formula, system, functional, remark, mean Be ECoN, average Be–ligand distance in the first coordination shell [Å], mean Be Bader charge [e], minimum Be–oxygen vacancy separation [Å], mean Δ(bond vector) far from dopants [Å]
6-cation-layer rutile (P42/mnm) TiO2(110) slab in vacuum, "2×1, no adsorbates, 1 Be_Ti + 1 V_O / 38 Å², dopants mid-film", r2SCAN+rVV10, not checked against measurements, 3.0, 1.552, 1.73, 2.52, 0.01